Compound & Space group & Case & Theory & Remark & Result \\
\hline
Au$_{3}$Cs$_{3}$As$_{2}$ & No. 166 & (0001) slab & PET-MAD, on structures that it relaxed and DFT didn't & on (0001), nearest to As and Cs & barrier to splitting gaseous H2 by a learned potential, which relaxed the structures 1.83 eV; barrier to splitting adsorbed H2 by a learned potential, which relaxed the structures 1.89 eV; transition-state energy for splitting H2 by a learned potential, which relaxed the structures 1.83 eV; energy of H2's fragments side by side by a learned potential, which relaxed the structures 1.81 eV \\
NaLa2Cu3P3 & P63/mmc & (0001) surface & PET-MAD, on structures that it relaxed and DFT didn't & on the Na side of (0001), nearest to Na and P & barrier to splitting gaseous H2 by a learned potential, which relaxed the structures 0.86 eV; transition-state energy for splitting H2 by a learned potential, which relaxed the structures 0.86 eV; energy of H2's fragments side by side by a learned potential, which relaxed the structures 0.82 eV \\